r2SCAN run on LaSn (001) surface [Cmcm, orthorhombic], 13.2 Å film finished: nearest-neighbor distance averaged over all atoms = 3.144 angstrom, film thickness t from the outermost nuclear positions = 11.33 angstrom, shortest interatomic contact = 2.910 angstrom
PBEsol run on TiRuPtAl (110) surface [P4mm, tetragonal], 8.9 Å film finished: workfunction = 4.6 eV
r2SCAN run on Y5InSe4 [I4/m, tetragonal], neutral Y self-interstitial, 30-atom cell, from the pure elements finished: energy of formation = 4.8 eV
r2SCAN+D3(BJ) run on WMoSSe3 [P2/m, monoclinic], As substituting for Se (site 3 of 3), 1 in 12 finished: unit-cell parameter a = 5.673 angstrom, length of lattice vector b = 3.277 angstrom, length of lattice vector c = 12.72 angstrom, average bond length at the dopant site (3 nearest neighbors) = 2.529 angstrom, relative change in mean atomic volume = -0.741 %